At the HSE06 on r²SCAN geometries level, an extra molybdenum atom in CH2-bridged organosilicate glass (SiCOH) with a CH2 bridge fraction of 0.25 (electron chemical potential at midgap) (remark: not checked against measurements; the glass is a bond-switching model; no lower charge was tried) shows a lowest-energy charge state of 1 e.

According to HSE06 on r²SCAN geometries, interstitial N at the 30° Shockley partial in Si [Fd-3m] (Burgers vector 1/6⟨112⟩, line along ⟨110⟩, glide plane (111), core structure: glide set, with its core atoms paired along the line, one defect per 15.4 Å of line) (remark: not checked against measurements) has a most stable charge state at the dislocation core with the Fermi level at mid-gap of 0.00 e, an equilibrium charge state q in the bulk for E_F = E_VBM + E_g/2 of 0.00 e, a Fermi level above the bulk VBM at which the defect at the core changes between charge states +1 and 0 of 0.53 eV, a Fermi level above the bulk VBM at which the defect at the core changes between charge states 0 and -1 of 0.69 eV, an ε(+1/0) − E_VBM in the bulk of 0.52 eV and an ε(0/-1) − E_VBM in the bulk of 0.87 eV.

At the DD-PBE0 on r²SCAN geometries level, an extra Na atom in porous OSG (SiCOH) with CH3:Si = 2:3 (electron chemical potential at midgap) (remark: not checked against measurements; the glass is a bond-switching model) shows a lowest-energy charge state of 1 e.

According to r²SCAN+rVV10 on r²SCAN geometries, an extra Cu atom in amorphous ZrSiO4 (Fermi level at mid-gap) (remark: not checked against measurements; a learned potential made the glass) has a lowest-energy charge state of 1 e.

According to PBEsol on r²SCAN geometries, gallium interstitial in amorphous Si4O5N2 (electron chemical potential at midgap) (remark: not checked against measurements; a learned potential made the glass; the cell was lower at charge 0, which isn't counted) has a lowest-energy charge state of 1 e.

According to HSE06 on r²SCAN geometries, substitutional Ti on the Si site at the C core of the basal 30° Shockley partial dislocation in CSi [P6_3mc] (4H polytype, Burgers vector 1/3⟨1-100⟩, line along ⟨11-20⟩, glide plane (0001), core structure: glide set, with its core atoms paired along the line, one defect per 12.3 Å of line) (remark: not checked against measurements) has a most stable charge state at the dislocation core with the Fermi level at mid-gap of 0.00 e, an equilibrium charge state q in the bulk for E_F = E_VBM + E_g/2 of 0.00 e and an ε(0/-1) − E_VBM in the bulk of 3.00 eV.

According to HSE06 on r²SCAN geometries, Ga-site Zn at the 90° As-core Shockley partial in AsGa [F-43m] (Burgers vector 1/6⟨112⟩, line along ⟨110⟩, glide plane (111), core structure: glide set, with the double-period reconstruction, one defect per 16.0 Å of line) (remark: not checked against measurements) has a most stable charge state at the dislocation core with the Fermi level at mid-gap of -1 e and an equilibrium charge state q in the bulk for E_F = E_VBM + E_g/2 of -1 e.

According to DD-PBE0 on r²SCAN geometries, an extra K atom in amorphous sp²-bonded BN (Fermi level at mid-gap) (remark: not checked against measurements; the glass is a bond-switching model; the guest binds to a flaw of the glass in some cells) has a lowest-energy charge state of 1 e.

At the DFT (r2SCAN) level, an extra Cu atom in amorphous sp²-bonded BN (Fermi level at mid-gap) (remark: not checked against measurements; the glass is a bond-switching model; the guest binds to a flaw of the glass in some cells) shows a lowest-energy charge state of 1 e.

At the DD-PBE0 on r²SCAN geometries level, cadmium interstitial in amorphous SiO2 (electron chemical potential at midgap) (remark: not checked against measurements; a learned potential made the glass; no lower charge was tried) shows a lowest-energy charge state of 0.00 e.

According to DFT (r2SCAN), an extra Mo atom in amorphous SiOₓ with x = 1.5 (Fermi level at mid-gap) (remark: not checked against measurements; the glass is a bond-switching model; no lower charge was tried) has a lowest-energy charge state of 0.00 e.

According to DFT (r2SCAN), copper interstitial in amorphous TiSi2O6 (electron chemical potential at midgap) (remark: not checked against measurements; a learned potential made the glass) has a lowest-energy charge state of 1 e.

At the PBEsol on r²SCAN geometries level, rhodium interstitial in amorphous InGaZnO4 (electron chemical potential at midgap) (remark: not checked against measurements; a learned potential made the glass) shows a lowest-energy charge state of 3 e.

At the HSE06 on r²SCAN geometries level, 30° Shockley partial dislocation with an N interstitial in Ge [Fd-3m] (Burgers vector 1/6⟨112⟩, line along ⟨110⟩, glide plane (111), core structure: glide set, with its core atoms paired along the line, one defect per 16.1 Å of line) (remark: not checked against measurements; an electronic state is unsure) shows a most stable charge state at the dislocation core with the Fermi level at mid-gap of -1 e, an equilibrium charge state q in the bulk for E_F = E_VBM + E_g/2 of -1 e, a Fermi level above the bulk VBM at which the defect at the core changes between charge states +1 and -1 of 0.16 eV and an ε(+1/-1) − E_VBM in the bulk of 0.34 eV.

At the DFT (r2SCAN) level, copper interstitial in amorphous HfO2 (electron chemical potential at midgap) (remark: not checked against measurements; a learned potential made the glass) shows a lowest-energy charge state of 1 e.

According to DFT (r2SCAN), an extra Na atom in amorphous Si4O5N2 (Fermi level at mid-gap) (remark: not checked against measurements; a learned potential made the glass) has a lowest-energy charge state of 1 e.